Simulation summary

| Formula | Symmetry | System | Theory | Remark | Result |
|---|---|---|---|---|---|
| gas-phase electron-impact dissociative ionization e + RhBr(CO) → RhBr⁺ + CO + 2e | - | - | B2GP-PLYP-D3(BJ)//ωB97X-D3(BJ) | not checked against measurements | thermochemical threshold Eth(0 K) 10.67 eV |
| near-interface O vacancy with 2 incorporated H atoms in an amorphous Al2O3/bixbyite In2O3(001) stack | - | in bixbyite In2O3, 4.7 Å from interface 1 | DFT (r2SCAN) | one site in one model; a metastable level in HSE06; the passivant doesn't stay bonded at the defect; the same calculation in HSE06 missed its lab check | thermodynamic charge transition level ε(+4/+3) above the valence-band maximum of bixbyite In2O3 1.63 eV; thermodynamic charge transition level ε(+3/+2) above the valence-band maximum of bixbyite In2O3 0.80 eV |
| the reaction Rh(C2H4)2(acac)* + O* → Rh(CH3C(O)CHC(CH2)O)(C2H4)2* + OH* on Rh(211) | - | acac: acetylacetonate | harmonic transition-state theory on optB88-vdW//rev-vdW-DF2 | the same calculation in rev-vdW-DF2 missed its lab check on barriers | log₁₀(k1/s⁻¹), forward step, per site with θ = 1 for each adsorbed reactant, T = 200 °C 3.6; log₁₀(k1/s⁻¹), forward step, per site with θ = 1 for each adsorbed reactant, T = 300 °C 5.1; log₁₀(k1/s⁻¹), forward step, per site with θ = 1 for each adsorbed reactant, T = 400 °C 6.2; log10 of the reverse rate constant in s⁻¹ at 300 °C, per site at unit coverages -7.4 |
| diamond cubic Si | Fd-3m | As on Si's site next to Pt on Si's site, charge 0, spin 1/2, about Cs symmetry, nucleus: Pt with 3 Si at 2.31 to 2.33 Å and 1 As at 2.43 Å, part of the defect and with the most spin | PBEsol on HSE06 geometries | - | spin density integrated over the atom's Voronoi cell 0.172 electrons |
| baddeleyite-type HfO2 | - | vacant O site (Va_O), +2 charge state, on the oxygen site with 3 hafnium neighbors between 2.04 and 2.14 Å | DFT (r2SCAN) | such values missed their lab check | initial-state chemical shift of the oxygen 1s binding energy for one atom 4.2 Å from the centre of the defect, referenced to the perfect lattice 0.61 eV; initial-state chemical shift of the oxygen 1s binding energy for one atom 4.3 Å from the centre of the defect, referenced to the perfect lattice 0.78 eV |
| ethanol adsorbed on clean Cu(100) | - | adsorbed without dissociation, 0.99/nm² | r²SCAN+rVV10 | - | shortest O(adsorbate)-Cu(surface) bond length 2.16 Å; largest-magnitude change in C-O bond length on adsorption (signed) 0.024 Å |
| substitutional N at the O site in amorphous In2O3 | - | at the oxygen site with four indium nearest neighbours at 2.09, 2.14, 2.21 and 2.27 Å prior to defect formation | HSE06 (relaxed in HSE06) | a learned potential made the glass; not checked against measurements, and a related check on crystals missed; one site in one model | reaction energy ΔE for V_O (charge 0) + ½N2 → filled site (charge -1) with EF at the conduction band minimum (negative if favourable) 1.21 eV; reaction energy ΔE for V_O (charge +2) + ½N2 → filled site (charge -1) with EF at the conduction band minimum (negative if favourable) 1.74 eV |
| bare α-Al2O3(0001) | - | surface Al atom (bonded to 3 O, and to O of the adsorbate; 0.3 Å above the adsorbate-free surface's top heavy atom) beside intact adsorbed acetone, coverage 0.73 per nm² | r²SCAN ΔSCF on r²SCAN+rVV10 geometries | its calibration, in a metal, may not carry over | Al 2p3/2 BE (vs. E_vac of the adsorbate-free surface, one-point calibration to experiment) 78.47 eV |
| bare Mo(110) surface | - | reaction Hf(OtBu)4 → Hf(OtBu)3* + OtBu* (Hf(OtBu)4 = tetrakis(tert-butoxo)hafnium), slab cell with a surface area of 1.54 nm² | r²SCAN+rVV10 | - | Bader charge on the reacting Mo atom in the transition state 0.37 e; Bader charge on the reacting Hf atom in the transition state 2.08 e; Bader charge on the reacting O atom in the transition state -1.17 e |
| gas-phase reaction B(vinyl)Cl2 → BCl2 + vinyl | - | - | a collision-limit estimate on r²SCAN-D4//PBE0-D3(BJ) | not checked against measurements | log10 of the upper-bound first-order rate constant (s⁻¹) in the high-pressure limit at 200 °C -30.6; log10 of the upper-bound first-order rate constant (s⁻¹) in the high-pressure limit at 300 °C -21.9; log10 of the upper-bound first-order rate constant (s⁻¹) in the high-pressure limit at 400 °C -15.8 |
| an isolated pair of neutral B and Se atoms | - | lowest electronic state found, relative to the separate atoms | scalar-relativistic PBE0 | not checked against measurements | V(r = 1.4 Å) -1.574 eV; V(r = 1.5 Å) -3.630 eV |
| InGaZnO4 (amorphous, quench rate = 270 K/ps) | - | In atom (with a share of the trapped electrons; neighbours O at 2.10, 2.24, 2.26 and 2.38 Å; nearest metal In at 2.95 Å; 2.73 Å from the defect) at an O vacancy holding one H (charge -1; as H on metal; the missing O was bonded to 2 In and 1 Ga; nearest metals Ga at 1.6 Å, In at 2.1 Å, In at 2.7 Å, Ga at 3.5 Å and Ga at 3.6 Å) | DFT (r2SCAN) | not checked against measurements; a learned potential made the glass; it may ionize in a larger cell; metals trap two of the electrons, and in HSE06 such forms are almost never as stable as charge +1; without the cell's charged background, about 0.2 eV higher per unit of positive charge; with the core hole its sign may differ | In 1s binding energy shift without final-state effects, relative to the In average in the defect-free film 0.21 eV; initial-state In 1s core-level shift (CLS) from the same atom's binding energy in the pristine structure -0.12 eV |
| P solute at the (11-21)[1-100] STGB in hcp Ru | - | replacing Ru, 4.77 solute atoms per nm² | PBEsol + Landauer transport | the same calculation in r2SCAN missed its lab check on pure metals' clean boundaries; the solute changed the boundary's structure; may not be converged | segregation-induced change in GB specific resistance 0.41 fΩ m²; RA 0.808 fΩ m²; mean electron reflection probability 55.8 %; Landauer conductance per unit area 0.6911 ×10¹⁵ S/m² |
| N + Sr system (two neutral atoms in free space) | - | lowest electronic state found, positive when Sr carries the partial positive charge | scalar-relativistic r²SCAN | - | μ at 1.6 Å separation 5.87 D; μ at 1.8 Å separation 7.87 D; μ at 2 Å separation 9.64 D |
| added carbon atom in amorphous TaN | - | in one cell, at the most stable site, with nearby atoms Ta 2.07, Ta 2.08, Ta 2.10, Ta 2.16, Ta 2.22 Å away | DFT (r2SCAN) | a learned potential made the glass | vibrational frequency ν_min of C (lowest of 3 modes, fixed host) 605 cm⁻¹; rigid-host ν_vib(C) for the middle of the three modes 733 cm⁻¹; frequency of the highest of three localized C vibrations with the host held fixed 739 cm⁻¹ |
| gas-phase reaction Ca(C5Me5)2 → Ca(C5Me5) + C5Me5 | - | - | a collision-limit estimate on r²SCAN-D4//PBE0-D3(BJ) | not checked against measurements | log10 of the upper-bound first-order rate constant (s⁻¹) in the high-pressure limit at 200 °C -15.1; log10 of the upper-bound first-order rate constant (s⁻¹) in the high-pressure limit at 300 °C -8.8; log10 of the upper-bound first-order rate constant (s⁻¹) in the high-pressure limit at 400 °C -4.3 |